{"formula": "Sn_Zn point defect close to the interface of amorphous Al₂O₃ on amorphous InGaZn₄O₇", "case": "site in the amorphous Al₂O₃ film, 0.3 Å off interface 2, CN = 3 (O)", "xc": "r2SCAN meta-GGA", "remark": "one site in one model; the same calculation in HSE06 missed its lab check", "E(+2/0) − E_V, with E_V of amorphous InGaZn₄O₇ [eV]": 1.01}
{"formula": "near-interfacial Cl_i defect in an a-HfO₂/a-InGaZn₄O₇ stack", "case": "3.2 Å into the amorphous InGaZn4O7 from interface 2, bonded to 3 Hf + 1 In + 1 Zn at charge +3, bonded to 2 Zn at charge -1", "xc": "r2SCAN meta-GGA", "remark": "one site in one model; one charge is only metastable; the glass itself may hold the carrier; includes a wider rearrangement of the stack; involves a charge at which the stack's own anions bond to each other; not converged with the cell's size; its depth differs with its charge; the same calculation in HSE06 missed its lab check", "E(+2/+1) − E_V, with E_V of amorphous InGaZn₄O₇ [eV]": -0.14}